Simulation summary

GGA-PBEsol predicts that MnPbSn [Ima2] has an average nearest-neighbor distance around Pb (CN = 15) of 3.274 angstrom.

GGA-PBEsol gives Mn₂PbSn₃ [Fmm2] an average nearest-neighbor distance around Pb (CN = 15) of 3.226 angstrom.